DFT results

TaN(001)/m-HfO<sub>2</sub>(001)/TaN(001) MIM structure, Hf atom (bonded to 4 O at 1.96 to 2.29 Å and 1 Ta at 3.16 Å; 3.0 Å into the monoclinic HfO2(001) from the electrode's outer plane) in a stack | r²SCAN ΔSCF (remark: atoms' shifts narrowly missed their lab check; one small model of the interface; the stack has a lower, rebuilt form; a final state screened by an electron from the metal, up to 1 eV under the poorly screened one; the oxide's binding energies are probably too high) | Hf 4f binding energy relative to gas-phase HfF<sub>4</sub> (solid referenced to the Fermi level, gas to the vacuum level): -8.60 eV